At the r2SCAN meta-GGA level, CaCdF4 (Pmmn) (2 + 2 superlattice) shows an electron effective mass of 0.56 m_e.
According to rev-vdW-DF2, ordered Ba0.8Sr0.2Te (I4/mmm) (remark: doubtful) has an electron effective mass of 0.30 m_e.
At the DFT (PBEsol) level, Sc3In3GaN7 (R3m) shows an electron effective mass of 0.41 m_e.
According to r²SCAN+D3(BJ)-ATM, Li2In2STe3 (C2) has an electron effective mass of 0.26 m_e.
At the HISS level, Pb2Cd2S3Te (Pm) shows an electron effective mass of 0.33 m_e.
At the r2SCAN meta-GGA level, Sb3AlPAs3 (R3m) (remark: doubtful: it relaxed to a cell whose proportions differ from the given one's by over 8%) shows an electron effective mass of 0.44 m_e.
At the r2SCAN meta-GGA level, Cs2InGaSe4 (C2) shows an electron effective mass of 0.31 m_e.
At the HLE16 level, MgAgGaTe3 (Cm) shows an electron effective mass of 0.20 m_e.
According to SCAN+rVV10, Cs3RbN6Cl2 (P4) has an electron effective mass of 0.75 m_e.
At the SOGGA level, CdHgZn2Te4 (P-42m) shows an electron effective mass of 0.04 m_e.
At the r2SCAN meta-GGA level, Al5NAs4 (R3m) (remark: doubtful: the gap is so narrow that the bands may be inverted) shows an electron effective mass of 0.14 m_e.
According to MS1, BaCaBO3F (P-6) has an electron effective mass of 0.54 m_e.
At the PBEsol+D3(BJ) level, CuAgSi2N2O2 (Pm) shows an electron effective mass of 0.37 m_e.
At the r2SCAN meta-GGA level, Ag2Ga2Te3S (C2) shows an electron effective mass of 0.10 m_e.
At the BLYP level, SiGe3N4O2 (P1) shows an electron effective mass of 0.39 m_e.
According to DFT (PBEsol), Rb2TlPO4 (I-42m) has an electron effective mass of 1.82 m_e.